Computed values

| Compound | Space group | System | Method | Remark | Result | measured |
|---|---|---|---|---|---|---|
| the aqueous cleavage of the Si-C bond of Si(OSiH3)3-CH3 (a cluster model of a low-k organosilicate) by water (helped by ethylenediamine) | - | 3 further explicit waters, etchant at 1 mol/L, associative path | r2SCAN-D4/SMD//B3LYP-D4 | this method missed its lab check; the change with temperature is unreliable | log10 of the Eyring rate per bond in s⁻¹ (80 °C, 1 mol/L of etchant) -10.6 | - |
| gaseous Ru(CO)2(N2)⁺ | - | cation of: dicarbonyl(dinitrogen)ruthenium | ωB97M-V//ωB97X-D3(BJ) | - | ground-state spin multiplicity 2 | - |
| amorphous TiO2 surface with an OH density of 4.1 nm⁻² | - | reaction aniline → aniline* (which only swaps a proton with the surface), 1.46 nm² cell | HSE06-D3(BJ)//r2SCAN+rVV10 | r2SCAN+rVV10 missed its lab check on barriers; one patch of a glass that a learned potential made; the saddle may be that of another motion; the step only swaps a proton, and leaves the molecule whole | activation barrier (from the adsorbed state) 1.30 eV; transition-state energy (relative to the separated reactants) -0.15 eV | - |
| stack of amorphous HfO2 and amorphous SiO2 between TiN(001) electrodes with 1.7 more O per nm² | - | interface 1 (with the amorphous HfO2) | hybrid DFT (HSE06) | one small model of the interface; this method failed its lab check on electron barriers | hole barrier from the Fermi level to the oxide's VBM 4.18 eV | - |
| Si(111) surface with each topmost Si atom bonded to one H atom | - | etch step (*Si)3Si• + SF6(g) → (*Si)3SiF + SF5(g) (the dangling bond taking F from SF6), 1.15 nm² cell | r2SCAN+rVV10 | - | length of the new Si-F bond in the product 1.62 Å | - |
| O_i in the asymmetric Σ23 (40.5°) (5 -14 3)/(-5 -13 6) GB, bcc Mo | - | site ranked 54 of 86 from the most stable by a learned potential, 0.66 solute atoms per nm² | RPBE | not checked against measurements | segregation energy from its most stable site in bulk Mo (negative if bound) -1.15 eV | - |
| AlCl3 on the Al/Ni-terminated (110) surface of NiAl | - | - | rev-vdW-DF2 | this method missed its lab check | adsorption energy (negative if bound) -1.69 eV; formation energy (against Al(s), HCl(g) and H2(g)) -4.69 eV | - |
| (100)-oriented orthorhombic Hf0.5Zr0.5O2 on amorphous Al2O3 | - | Al atom (bonded to 6 O at 1.79 to 2.15 Å; 0.7 Å into the amorphous Al2O3 from the interface) in a stack | HSE06 ΔSCF | atoms' shifts narrowly missed their lab check; one small model of the interface; the alloy is an ordered stand-in; the frozen core made Al's shifts 12% off in test molecules | core-level Al 2p binding-energy shift (relative to the mean line inside the amorphous Al2O3) -0.59 eV | - |
| wurtzite GaN | - | interstitial Fe, charge +1, spin 3/2, about C3v symmetry, nucleus: Fe with 3 N at 2.11 Å and 6 Ga at 2.29 to 2.53 Å, part of the defect and with the most spin | PBEsol on HSE06 geometries | - | net spin on the atom (in its Voronoi cell) 2.613 electrons | - |
| C40 MoSi2 | - | substitutional S on the Si site, with the pure elements as reservoirs | rev-vdW-DF2 with HSE06 band edges | an unsure finite-size correction; not checked against measurements | formation energy with Fermi level in mid gap 2.32 eV; most stable charge with Fermi level in mid gap 0.00 e | - |
| V on Pt(100) in pseudomorphic registry | - | - | r2SCAN+rVV10 | this method missed its lab check on wetting | energy per atom to add monolayer 1 from the unstrained bulk metal (negative if it wets) -0.56 eV; energy per atom to add monolayer 2 from the unstrained bulk metal -0.04 eV; energy per atom to add monolayer 3 from the unstrained bulk metal 0.19 eV; change in surface energy from the first monolayer, against the bulk metal -1.16 J/m²; binding energy per atom of the first monolayer against free atoms (positive if bound) 5.47 eV | - |
| 4H-CSi | - | substitutional Ca on the Si site, 4H polytype, quasi-cubic (k) Si site, charge -2 | HSE06 (partly with r2SCAN force constants) + T-matrix | not checked against measurements; the defect's scattering is probably a little low; a weak resonance can come from the cell's size; from a small supercell, whose images affect the defect strongly | resonant phonon-scattering frequency 4.9 THz | - |
| low-density a-InGaZnO4 (ρ = 5.24 g/cm³) | - | Zn atom (neighbours O at 1.89, 1.97, 1.97 and 2.05 Å; nearest metal Zn at 2.77 Å), defect-free, quenched sample 1 | HSE06 ΔSCF on r2SCAN geometries | not checked against measurements; a learned potential made the glass | core-level Zn 2p binding-energy shift (relative to its element's mean in the defect-free film) 0.11 eV | - |
| single oxygen vacancy with an added NH unit near the amorphous HfO2/amorphous InGa3Zn2O8 heterointerface | - | 0.7 Å into the amorphous InGa3Zn2O8 from interface 1 | HISS | one site in one model; a metastable level in HSE06; the glass itself may hold the carrier; the passivant doesn't stay bonded at the defect; includes a wider rearrangement of the stack; the same calculation in HSE06 missed its lab check | transition level above valence band of amorphous InGa3Zn2O8 (+3/+2) 3.07 eV | - |
| polar orthorhombic (Pca21) ZrO2 with Er on 6.25% of the cation sites and compensating vacancies on 1.56% of the O sites | - | (001) film at -2% biaxial strain, one quasi-random Zr30Er2O63 cell | DFT-LDA | not checked against measurements | lattice constant a 5.115 Å; lattice constant b 4.930 Å; lattice constant c 5.134 Å | - |
| clean NiSi(010) surface (indexed in Pnma with b as the shortest axis) | - | Cl atom (in Cl3OW; bonded to W, and to Ni of the surface; one of 2 alike) of reacted WOCl4 (split into Cl3OW (on Ni and Si) and Cl (on Si)), coverage 0.89 per nm² | PBEsol ΔSCF on r2SCAN+rVV10 geometries | its lab check passed, but had no case like this; the thin slab distorts; the surface is metastable, as it has a lower form; other products may be lower | core-level Cl 2p3/2 binding energy (from the Fermi level, calibrated to one measured line) 198.51 eV | - |
| Hf-doped wurtzite Al0.67Sc0.33N with Hf on 18.8% of cation sites and charge-compensating vacancies on 6.25% of cation sites | - | stress-free, one quasi-random Al20Sc16Hf9N48 cell | r2SCAN+rVV10 | this method missed its lab check | optical permittivity perpendicular to c 5.61; optical permittivity along c 6.20 | - |
| gas-phase DEA reaction GeHF2Cl + e⁻ → GeHFCl⁻ + F | - | - | CCSD(T)//ωB97X-D3(BJ) | not checked against measurements | thermochemical threshold energy at 0 K 2.64 eV | - |
| trivalent Si center back-bonded to two Si atoms and one O atom near the interface of Si(001)/SiO2/HfO2 | - | 0.5 Å into the Si from interface 4, the lower (001) face of Si against SiO2, total charge 0, reaction: Si-H + NH3 → Si-NH2 + H2 | hybrid DFT (HSE06) | one path at one site in one model; the products have a lower arrangement; not checked against measurements | energy of the final state relative to the neutral passivated site alone and NH3 in the gas 0.35 eV | - |
| Sb_i in amorphous SiO2 | - | charge +1, Fermi level at mid-gap, mean over cells' lowest sites | HSE06 on r2SCAN geometries | not checked against measurements; a learned potential made the glass | solution energy (against a free Sb atom) 0.39 eV | - |
| amorphous HfO2 surface with an OH density of 6.7 nm⁻² | - | reaction [C5H9O2]* + HfCp(NMe2)3 → NMe2* + [C5H9O2]Hf(C5H5)(NMe2)2* (HfCp(NMe2)3 = (cyclopentadienyl)tris(dimethylamido)hafnium) at a full inhibitor layer of pivalic acid (bound by tBuCOOH + OH* → C5H9O2* + H2O; 3.3 per nm²), less one molecule per cell,, 1.19 nm² cell, gas at 10 Pa | transition-state theory on optB88-vdW//r2SCAN+rVV10 | not checked against measurements; an unconfirmed saddle; one patch of a glass that a learned potential made; with estimated vibrations | Arrhenius activation energy of the reaction from the adsorbed state (250 °C) 2.05 eV; log10 of the rate constant of the reaction from the adsorbed state in s⁻¹ (250 °C) -10.2; log10 of the reaction probability per collision (250 °C) -16.9 | - |
| isolated neutral Ag–Hf atom pair | - | lowest electronic state found, relative to the separate atoms | scalar-relativistic r2SCAN | not checked against measurements; lacks spin-orbit coupling, which matters here | interaction energy (1.1 Å apart) 147.9 eV; interaction energy (1.2 Å apart) 93.72 eV; interaction energy (1.3 Å apart) 59.79 eV; interaction energy (1.4 Å apart) 38.10 eV; interaction energy (1.5 Å apart) 24.22 eV; interaction energy (1.6 Å apart) 15.30 eV | - |
| PtSi | #62 | random distribution of platinum vacancies, 3.0 per 100 lattice sites, or 6% of the Pt sites | DFT (PBEsol) | the perfect host distorts too | shortest distance from Pt to the nearest Pt 2.79 Å; shortest distance from Pt to the nearest Si 2.35 Å; shortest distance from Si to the nearest Si 2.42 Å | - |
| the aqueous oxidation of the Ga-As bond of Ga(OH)2(H2O)-AsH2 (a cluster model of GaAs) by H2O2 | - | 4 further explicit waters, etchant at 1 mol/L, multistep oxidation | ωB97M-V/C-PCM//B3LYP-D4 | this method missed its lab check; probably too high, as this functional overestimates saddles with a long O-O bond; includes the metal's uptake of water; the metal may hold too few waters | Gibbs energy of the first transition state relative to the separated reactants (As-O forms, O-O breaks and 2 H transfers, 25 °C) 109.9 kJ/mol | - |
| CoSi2 | #225 | (331) surface plane, outer planes as cut: Co/Si/Si/Co at depths of 0.0/0.3/0.9/1.2 Å | optB88-vdW//rev-vdW-DF2 | not checked against measurements | work function 4.82 eV | CoSi2 (Fm-3m): work function 4.4 eV |
| CCHCHCHCHC(ads) → CHCHCHC(ads) + CHC(ads) on C54-phase TiSi2(111) with Si termination | - | - | r2SCAN+rVV10//rev-vdW-DF2 | not checked against measurements; the surface itself rearranges | reaction energy (each species adsorbed separately) 0.35 eV | - |
| OH-terminated amorphous Ta2O5 (4.7 OH nm⁻²) | - | surface O atom (bonded to H and Ta; 0.3 Å below the surface's top heavy atom) | PBEsol ΔSCF on r2SCAN+rVV10 geometries | its lab check passed, but had no case like this; one small patch, and a learned potential made the glass; the surface is metastable, as it has a lower form | core-level O 1s binding energy (from the vacuum level, calibrated to one measured line) 537.31 eV; core-level O 1s binding-energy shift (relative to the substrate's own line) 1.97 eV | - |
| MgF2 (110) | - | reaction Mg(HCOO)* + F* → Mg vacancy + MgF(HCOO)(g) at a top Mg atom (originally bonded to 5 F), 1.58 nm² cell | RPBE//r2SCAN+rVV10 | not checked against measurements | desorption energy of the etch product 3.95 eV | - |
| CaCu4In | #216 | r2SCAN structure | hybrid DFT (HSE06) | - | mean Fermi velocity 7.39 ×10⁵ m/s | - |
| SiH3F* ⟶ SiH3* + F* at the Si-terminated (011) facet of IrSi (lattice constants b < a < c) | - | - | harmonic transition-state theory on r2SCAN+rVV10//rev-vdW-DF2 | the same calculation in rev-vdW-DF2 missed its lab check on barriers; it probably has a faster way to split | log10 of the forward rate constant in s⁻¹ (200 °C) 8.0; log10 of the forward rate constant in s⁻¹ (300 °C) 8.7; log10 of the forward rate constant in s⁻¹ (400 °C) 9.2; log10 of the backward rate constant in s⁻¹ (300 °C, per site at unit coverages) -7.1; log10 of the reaction probability per collision from the gas (300 °C) -3.2 | - |
| Ru(0001), with a quarter layer of O in hcp hollows (2×2) | - | surface Ru atom (bonded to H, O and 9 Ru; 1.1 Å below the adsorbate-free surface's top heavy atom; one of 3 alike) beside reacted SiHMe3 (split into C3H9Si (on O) and H (on Ru)), coverage 0.99 per nm² | r2SCAN on r2SCAN+rVV10 geometries | other products may be lower | Bader charge of Ru (ground state) 0.28 e; Bader charge of Ru (with the core hole, counting its charge) -0.04 e; range of the initial-state Ru 3d5/2 shifts over the like atoms (highest less lowest) 0.18 eV | - |
| gas-phase dissociative ionization e⁻ + SiBr(NMe2)2 → SiBr(NMe2)⁺ + NMe2 + 2 e⁻ | - | - | PBE0-D3(BJ)//ωB97X-D3(BJ) | not checked against measurements | thermochemical threshold energy at 0 K 10.31 eV | - |